Computed values

HSE predicts that the carbon–hydrogen complex (C_N–Hᵢ) in beta-N₄Si₃ (ground-state structure at each charge state q) (remark: the pair may not be bound; not checked against measurements) has a change in defect formation energy at -1.5% volumetric strain under hydrostatic deformation, charge state +2, Fermi level at the VBM of 98 meV, a change in defect formation energy at +1.5% volumetric strain under hydrostatic deformation, charge state +2, Fermi level at the VBM of -103 meV, an E_form(ε_biax = +2%) − E_form(ε_biax = 0), (001) plane, q = +2, EF = EV of -698 meV, a strain-induced shift in formation energy for the lowest-energy defect orientation, uniaxial stress along [100], -1% strain, q = +2, EF = E_VBM of 94 meV and a strain-induced shift in formation energy for the lowest-energy defect orientation, uniaxial stress along [100], +1% strain, q = +2, EF = E_VBM of -94 meV.